First-principles data

## aqueous oxidation of the Si-Si bond of SiF3-SiH2BH3⁻ (a cluster model of boron-doped silicon) by H2O2, with 3 extra water molecules treated explicitly, 1 mol L⁻¹ etchant, oxidation via a multistep mechanism
r2SCAN-D4/SMD//B3LYP-D4 results
remark: this method missed its lab check; in ωB97M-V/SMD it lies below a neighboring minimum, so is no barrier from that side
Gibbs free energy difference ΔG at 25 °C of transition state 1 (Si-O formation accompanied by H transfer) with respect to the sum of the isolated reactants: 38.8 kJ/mol